Calculations on the decomposition of chemisorbed or physisorbed BBB to surface-bound B2 and B on Co/Si-terminated CoSi(100) with rev-vdW-DF2 (remark: the saddle has no imaginary mode on a rigid slab; the surface itself rearranges) yield a d(B–B) at the saddle point for the bond being cleaved of 3.13 Å, a net charge on the adsorbate at the saddle point (Bader partitioning) of -1.78 e and a zero-point energy contribution to the forward activation barrier of -0.03 eV.
Calculations on the surface dissociation step B2(ad) → 2 B(ad) on ruthenium(101̄5) with rev-vdW-DF2 yield a d(B–B) at the saddle point for the bond being cleaved of 1.90 Å, an absolute value of the transition-state imaginary frequency, frozen slab of 219 cm-1, a net charge on the adsorbate at the saddle point (Bader partitioning) of -0.24 e and a zero-point energy contribution to the forward activation barrier of -0.06 eV.